Relaxed structures from a DFT study of Ge on Al's site in GaAl3P4 (P-43m)

They can include metastable forms and reference structures, such as a clean host or a free molecule. Learned potentials proposed many of the starting structures, and made any amorphous part.

A periodic cell (Al17Ga6GeP24, charge +1), relaxed in DD-RSH-CAM:
48
Lattice="-5.4726 -5.4726 5.4726 -5.4726 5.4726 5.4726 -5.4726 0 -10.9453" pbc="T T T"
P -6.845 1.384 -6.848
Al -8.202 -2.704 -5.484
Ga -10.926 0.005 -5.485
Ga -5.439 0 -5.47
Al -8.219 2.769 -5.462
P -9.575 -4.09 -4.098
P -12.315 -1.38 -4.092
P -6.836 -1.366 -4.109
P -9.569 1.375 -4.105
Al -8.199 0.006 -2.761
Ge -10.946 -2.737 -2.737
Al -13.694 0.007 -2.712
Al -2.737 -0.003 -2.736
Al -10.946 2.738 -2.736
Al -5.481 2.733 -2.721
P -6.834 -4.096 -1.375
P -9.577 -1.38 -1.381
P -4.096 -1.377 -1.379
P -12.325 1.375 -1.367
P -6.859 1.361 -1.37
P -9.57 4.089 -1.373
Al -8.2 -2.763 0.006
Ga -10.967 0.006 0.011
Ga -5.474 -0.011 -0.007
Ga -0.035 -0.001 -0.004
Al -8.206 2.731 0.005
P -9.575 -4.091 1.384
P -12.327 -1.363 1.388
P -6.853 -1.377 1.364
P -9.567 1.361 1.368
P -4.115 1.377 1.375
P -6.851 4.095 1.379
Al -5.469 -2.738 2.72
Al -8.211 -0.012 2.736
Al -2.744 0.003 2.704
Al -10.934 2.734 2.728
Al -5.487 2.733 2.747
Al -13.679 0.002 2.77
P -6.845 -4.091 4.09
P -9.568 -1.378 4.108
P -4.093 -1.365 4.084
P -6.857 1.36 4.108
P -4.11 4.106 4.108
Al -8.221 -2.763 5.467
Ga -10.946 -0.011 5.479
Al -8.216 2.732 5.469
P -9.564 1.361 6.843
P -6.851 4.09 6.848

A periodic cell (Al17Ga6GeP24, net moment 1 μB), relaxed in DD-RSH-CAM:
48
Lattice="-5.4726 -5.4726 5.4726 -5.4726 5.4726 5.4726 -5.4726 0 -10.9453" pbc="T T T"
P -6.856 1.36 -6.836
Al -8.205 -2.715 -5.478
Ga -10.93 -0.003 -5.482
Ga -5.45 -0.007 -5.466
Al -8.212 2.759 -5.471
P -9.558 -4.118 -4.115
P -6.842 -1.373 -4.101
P -9.568 1.377 -4.106
Al -8.204 0.004 -2.756
Ge -10.944 -2.73 -2.74
Al -13.693 0.005 -2.715
Al -2.737 0 -2.736
Al -10.945 2.744 -2.738
Al -5.473 2.73 -2.725
P -6.841 -4.097 -1.374
P -9.56 -1.363 -1.361
P -4.099 -1.375 -1.377
P -12.322 1.376 -1.37
P -6.86 1.372 -1.374
P -9.568 4.092 -1.375
Al -8.201 -2.755 0.007
Ga -10.963 -0.002 0.011
Ga -5.477 0.002 -0.006
Ga -0.023 -0.008 -0.009
Al -8.206 2.733 0.006
P -9.572 -4.095 1.382
P -12.321 -1.378 1.385
P -6.854 -1.37 1.371
P -9.571 1.372 1.369
P -4.11 1.375 1.378
P -6.848 4.098 1.375
Al -5.478 -2.741 2.725
Al -8.21 0.005 2.736
Al -2.744 -0.004 2.719
Al -10.938 2.732 2.736
Al -5.485 2.731 2.738
Al -13.675 -0.005 2.755
P -6.85 -4.093 4.094
P -9.565 -1.372 4.1
P -4.098 -1.378 4.088
P -6.852 1.369 4.108
P -4.108 4.097 4.1
Al -8.222 -2.755 5.469
Ga -10.942 0.001 5.476
Al -8.216 2.734 5.468
P -6.866 -1.361 6.839
P -9.565 1.374 6.848
P -6.852 4.093 6.848

A periodic cell (Al17Ga6GeP24, charge -1), relaxed in DD-RSH-CAM with forces of up to 0.13 eV/Å left:
48
Lattice="-5.4726 -5.4726 5.4726 -5.4726 5.4726 5.4726 -5.4726 0 -10.9453" pbc="T T T"
P -6.861 1.337 -6.826
Al -8.205 -2.728 -5.466
Ga -10.928 -0.014 -5.477
Ga -5.461 -0.013 -5.465
Al -8.204 2.748 -5.486
P -9.541 -4.154 -4.137
P -6.838 -1.379 -4.092
P -9.568 1.384 -4.109
Al -8.213 -0.003 -2.753
Ge -10.938 -2.711 -2.749
Al -13.691 0 -2.716
Al -2.735 0.003 -2.735
Al -5.462 2.725 -2.725
Al -10.943 2.755 -2.74
P -6.847 -4.102 -1.373
P -4.109 -1.364 -1.369
P -12.317 1.385 -1.374
P -6.865 1.376 -1.381
P -9.564 4.095 -1.371
P -9.543 -1.338 -1.327
Al -8.202 -2.747 0.009
Ga -10.97 -0.009 0.008
Ga -5.485 0.018 -0.002
Al -8.205 2.733 0.01
P -9.571 -4.101 1.379
P -12.312 -1.399 1.385
P -6.856 -1.358 1.377
P -1.384 -1.378 1.372
P -9.585 1.378 1.363
P -4.104 1.368 1.379
P -6.839 4.107 1.367
Al -5.489 -2.74 2.729
Al -13.671 -0.015 2.735
Al -8.21 0.03 2.736
Al -2.744 -0.013 2.738
Al -10.939 2.729 2.747
Al -5.487 2.724 2.727
P -6.85 -4.097 4.1
P -9.563 -1.36 4.091
P -4.103 -1.396 4.093
P -6.841 1.374 4.118
P -4.114 4.085 4.09
Al -8.224 -2.746 5.468
Ga -10.933 0.017 5.473
Al -8.221 2.735 5.467
Ga -5.485 5.453 5.459
P -6.897 -1.336 6.814
P -9.565 1.382 6.858

A periodic cell (Al17Ga6GeP24, charge -3), relaxed in DD-RSH-CAM:
48
Lattice="-5.4726 -5.4726 5.4726 -5.4726 5.4726 5.4726 -5.4726 0 -10.9453" pbc="T T T"
P -6.843 -1.366 -9.562
P -9.565 -1.386 -6.836
P -6.881 1.309 -6.817
Al -8.206 -2.761 -5.463
Ga -5.451 0.008 -5.455
Al -8.21 2.713 -5.485
P -9.533 -4.176 -4.137
P -6.849 -1.368 -4.101
P -9.568 1.374 -4.1
Ge -10.94 -2.788 -2.744
Al -5.488 -2.726 -2.738
Al -8.191 0.022 -2.729
Al -2.738 -0.033 -2.734
Al -10.945 2.72 -2.739
P -6.832 -4.096 -1.355
P -4.108 -1.385 -1.365
P -12.323 1.375 -1.374
P -6.837 1.389 -1.369
P -9.574 4.106 -1.387
P -9.545 -1.316 -1.344
Al -8.219 -2.719 -0.014
Ga -10.95 0.017 0.013
Ga -5.491 -0.033 0.002
Ga -0.021 0.004 -0.027
Al -8.22 2.745 -0.013
P -9.554 -4.093 1.386
P -12.323 -1.386 1.362
P -6.862 -1.383 1.391
P -9.573 1.392 1.378
P -4.119 1.374 1.357
P -6.845 4.085 1.37
Al -10.95 -2.728 2.719
Al -13.649 0.002 2.749
Al -8.213 -0.005 2.737
Al -2.767 0.005 2.721
Al -5.463 2.741 2.739
Al -5.471 -2.727 2.754
P -6.868 -4.09 4.09
P -9.562 -1.385 4.087
P -6.851 1.386 4.099
P -4.098 4.099 4.096
Al -8.204 -2.721 5.492
Ga -10.933 -0.033 5.472
Ga -5.471 0.013 5.461
Al -8.201 2.746 5.487
P -6.885 -1.317 6.826
P -9.585 1.391 6.842
Al -8.233 0.023 8.204

A periodic cell (Al17Ga6GeP24, charge -2, net moment 1 μB), relaxed in DD-RSH-CAM:
48
Lattice="-5.4726 -5.4726 5.4726 -5.4726 5.4726 5.4726 -5.4726 0 -10.9453" pbc="T T T"
P -6.872 1.336 -6.825
Al -8.205 -2.736 -5.471
Ga -5.459 -0.005 -5.462
Al -8.207 2.739 -5.481
P -9.532 -4.154 -4.134
P -6.851 -1.374 -4.092
P -9.566 1.383 -4.105
Ge -10.938 -2.753 -2.748
Al -5.477 -2.735 -2.733
Al -8.204 0.013 -2.743
Al -2.736 -0.012 -2.735
Al -10.944 2.739 -2.739
Al -5.468 2.732 -2.737
P -6.844 -4.096 -1.368
P -4.101 -1.38 -1.374
P -12.321 1.382 -1.373
P -6.853 1.382 -1.374
P -9.566 4.097 -1.379
P -9.546 -1.337 -1.346
Al -8.21 -2.737 -0.001
Ga -10.958 0.004 0.012
Ga -5.482 -0.008 -0.002
Al -8.212 2.738 -0.001
P -9.563 -4.098 1.381
P -12.317 -1.39 1.379
P -6.861 -1.371 1.382
P -1.381 -1.374 1.378
P -9.573 1.386 1.375
P -4.108 1.373 1.373
P -6.848 4.092 1.375
Al -5.482 -2.735 2.738
Al -13.662 -0.007 2.746
Al -8.212 0.007 2.737
Al -2.753 -0.003 2.728
Al -5.475 2.732 2.734
P -6.859 -4.094 4.096
P -9.562 -1.375 4.092
P -4.099 -1.387 4.095
P -6.851 1.38 4.104
P -4.1 4.092 4.09
Al -8.215 -2.738 5.479
Ga -10.938 -0.008 5.475
Ga -5.465 0 5.465
Al -8.212 2.738 5.475
Ga -5.487 5.463 5.455
P -6.89 -1.336 6.83
P -9.573 1.387 6.85
Al -8.224 0.015 8.22

A periodic cell (Al17Ga6GeP24, charge -1, net moment 2 μB), relaxed in DD-RSH-CAM:
48
Lattice="-5.4726 -5.4726 5.4726 -5.4726 5.4726 5.4726 -5.4726 0 -10.9453" pbc="T T T"
P -6.861 1.353 -6.836
Al -8.206 -2.727 -5.476
Ga -5.449 -0.001 -5.464
Al -8.211 2.746 -5.473
P -9.555 -4.125 -4.114
P -6.846 -1.37 -4.101
P -9.567 1.379 -4.104
Ge -10.944 -2.759 -2.74
Al -5.475 -2.735 -2.741
Al -8.198 0.013 -2.748
Al -2.738 -0.013 -2.735
Al -10.945 2.734 -2.738
Al -5.477 2.737 -2.735
P -6.838 -4.095 -1.368
P -9.562 -1.354 -1.367
P -4.101 -1.382 -1.376
P -12.324 1.379 -1.371
P -6.851 1.374 -1.372
P -9.566 4.095 -1.378
Al -8.211 -2.744 -0.003
Ga -10.958 0.01 0.01
Ga -5.479 -0.017 -0.003
Ga -0.023 -0.003 -0.014
Al -8.211 2.736 -0.001
P -9.567 -4.094 1.382
P -12.323 -1.375 1.38
P -6.859 -1.378 1.375
P -1.379 -1.377 1.377
P -9.569 1.376 1.374
P -4.112 1.376 1.371
P -6.849 4.091 1.378
Al -5.474 -2.735 2.735
Al -8.212 -0.007 2.737
Al -2.752 0.002 2.715
Al -5.475 2.736 2.743
Al -13.667 0.002 2.758
P -6.855 -4.094 4.092
P -9.564 -1.38 4.101
P -4.095 -1.375 4.092
P -6.855 1.373 4.102
P -4.101 4.1 4.098
Al -8.212 -2.745 5.479
Ga -10.943 -0.017 5.476
Ga -5.462 0.008 5.462
Al -8.211 2.737 5.476
P -6.863 -1.354 6.844
P -9.572 1.376 6.846
Al -8.224 0.014 8.221
